{"compound": "a-Si3N4 surface model with NH2 and NH terminations (areal densities of 4.3 and 4.3 nm⁻², respectively)", "system": "band of the N-H stretch of NH bonded to two Si (one mode per cell) at the reacting site before the step N-H* + SiMe3(NMe2) → N-SiMe3* + HNMe2, 1.2 nm² cell", "method": "rev-vdW-DF2", "remark": "such values missed their lab check in r2SCAN+rVV10; one small patch, and a learned potential made the glass", "harmonic wavenumber [cm-1]": 3448}